crystal, symmetry, theory, formation energy per atom [eV per atom]
TiCrIrZn, F-43m, GGA-PBEsol, -0.35